DFT results

(101) surface of α-cristobalite SiO$_2$ with 4.9 Q³ silanols per nm², reaction O-Si(NCO)3* + H2O → O-Si(NCO)2(OH)* + HNCO (co-reactant's ligand exchange; following O-H* + Si(NCO)4 → O-Si(NCO)3* + HNCO; the grafted Si is bonded to one O of the surface), 1.63 nm² cell by transition-state theory on HSE06-D3(BJ)//r²SCAN+rVV10 (remark: r2SCAN+rVV10 missed its lab check on barriers) → log10 of the rate constant (s⁻¹) for reaction from the adsorbed state at 300 °C 2.5, log10 of the rate constant (s⁻¹) for reaction from the adsorbed state at 400 °C 3.7